First-principles data

formula & space group & system & functional & remark & result \\
\hline
ZrO$_2$ (polar orthorhombic Pca2₁) doped with Al on 6.25% of the cation sublattice and charge-balanced by vacancies on 1.56% of O sites & - & σ = 0, Zr$_{30}$Al$_2$O$_{63}$ SQS (one configuration), monodomain, direction 1 = longest axis, direction 3 = +P defined from the fluorite structure & DFT-PBEsol & not checked against measurements & elastic constant C44 61 GPa; elastic constant C55 44 GPa; elastic constant C66 89 GPa \\
HfO$_2$ with the monoclinic P21/c structure and dual cation substitution by Si (3.12%) and Ti (3.12%) & - & zero pressure, one Hf$_{30}$SiTiO$_{64}$ SQS & DFT-HSE06 & - & mean static permittivity (at fixed strain) 17.7; lowest principal static permittivity (at fixed strain) 14.8; middle principal static permittivity (at fixed strain) 17.9; highest principal static permittivity (at fixed strain) 20.4 \\
interstitial hydrogen just below the palladium (100) surface & - & most stable subsurface site at depths of 2.15 to 4.3 Å, 1.6 H per nm² & rev-vdW-DF2 & this method missed its lab check on pure metals & absorption energy (H taken from gaseous ½ H2, negative if exothermic) -0.03 eV; energy relative to H on the surface 0.44 eV \\
Si0.5Ge0.5(100)-(2×1), with one H on each dimer atom & - & reaction SiH3Me → SiH2Me* + H* (opening one of the surface's Si-Ge bonds; SiH3Me = methylsilane), 1.22 nm² cell & ωB97M-V//r2SCAN+rVV10 & r2SCAN+rVV10 missed its lab check on barriers; one random arrangement of the alloy & activation barrier (from the adsorbed state) 2.11 eV; transition-state energy (relative to the separated reactants) 1.77 eV \\
amorphous Al$_2$O$_3$ film surface with an areal OH density of 7.2/nm² & - & Mo(CO)6 adsorbed on a full inhibitor layer of isopropanol (bound by iPrOH + OH* → C3H7O* + H2O; 3.6 per nm²), less one molecule per cell,, 1.11 nm² periodic slab, gas held at 10 Pa & transition-state theory on r2SCAN+rVV10 & not checked against measurements; one patch of a glass that a learned potential made; the slab has a lower form; with estimated vibrations & log10 of the equilibrium fractional coverage by the intact molecule, ignoring reactions (250 °C) -6.7 \\
fcc Cu Σ11 (113)[1$\bar{1}$0] symmetric tilt grain boundary containing Mo solute & - & Cu substitutional site, 1.2 Å off the boundary plane, 1 solute/0.85 nm² & DFT-r2SCAN & this method missed its lab check & segregation energy from a substitutional site in bulk Cu (negative if bound) -0.05 eV \\
hydroxylated ZrO$_2$($\bar{1}$11) in the monoclinic phase, with 4.5 bridging OH/nm² & - & butylphosphonic acid adsorbed, 1.33 nm² surface unit cell & transition-state theory on rev-vdW-DF2//r2SCAN+rVV10 & not checked against measurements; includes a rearrangement of the surface & Arrhenius activation energy of molecular desorption (250 °C) 2.21 eV; log10 of the rate constant of molecular desorption in s⁻¹ (150 °C) -5.9; log10 of the rate constant of molecular desorption in s⁻¹ (250 °C) -0.9; log10 of the rate constant of molecular desorption in s⁻¹ (350 °C) 2.5; log10 of the rate constant of molecular desorption in s⁻¹ (450 °C) 5.0 \\
elementary step RhH(PF$_3$)$_3$* + * → Rh(PF$_3$)$_3$* + H* on Rh(111) & - & - & r2SCAN+rVV10//rev-vdW-DF2 & the same calculation in rev-vdW-DF2 missed its lab check; the slab's lower magnetic state isn't used & activation barrier from the adsorbed reactant 0.00 eV \\
gaseous IrI3⁺ & - & quartet, cation of: iridium triiodide & r2SCAN-D4//ωB97X-D3(BJ) & a ground state's spin is unsure & electronic energy of the doublet relative to the quartet 0.29 eV \\
HfO$_2$ (polar orthorhombic Pca2₁) doped with Cd on 6.25% of the cation sublattice and charge-balanced by vacancies on 3.12% of O sites & - & σ = 0, one Hf$_{30}$Cd$_2$O$_{62}$ SQS supercell, coherent polarization reversal with polar/spacer layer exchange & DFT-PBEsol & the same calculation in r2SCAN+rVV10 missed its lab check; real films switch at far lower fields & intrinsic coercive field from the path's steepest slope (forward) 13.5 MV/cm; intrinsic coercive field from the path's steepest slope (backward) 8.0 MV/cm \\
cubic Sc$_2$O$_3$ & - & Si at an interstitial site & DFT-HSE06 & a lower state may be missing; a further charge may be stable; this method missed its lab check & highest stable charge 4 e; lowest stable charge -2 e \\
ZnGaInO$_4$ & No. 10 & Ga-site Ag, Ga and Zn ordered in rows, charge -2, atom: Zn with 5 O at 1.98 to 2.06 Å, 3.1 Å from the defect & HSE06 ΔSCF on r2SCAN geometries & such values missed their lab check, which had only other elements & core-level Zn 2p binding-energy shift (relative to the perfect crystal) -1.04 eV \\